Computed values

formula & space group & system & theory & remark & energy of formation [eV/atom] \\
\hline
AlTiBi$_{2}$O$_{6}$ & #123 & - & DFT (r2SCAN) & - & -2.13 \\
orthorhombic BaY2MnO5 & No. 71 & - & DFT (r2SCAN) & doubtful: it includes the strain energy of another functional's geometry & -3.21 \\
ScSbSe2Te & R3m & - & PET-OMAD-S+D3(BJ) (machine-learned potential) & - & -0.82 \\
MgPbO2 & P4mm & - & DFT (LDA) & doubtful: it includes the strain energy of another functional's geometry & -1.93 \\
ScFeBi$_{2}$O$_{6}$ & #146 & - & DFT-PBE & - & -1.77 \\
GeBiSbTe4 & - & isolated sheet & optB88-vdW & - & -0.10 \\
HfGeTi2O8 & P2 & - & DFT-PBEsol & - & -2.90 \\
antimony thiophosphate & #156 & - & PBE+D3(BJ) & - & -0.11 \\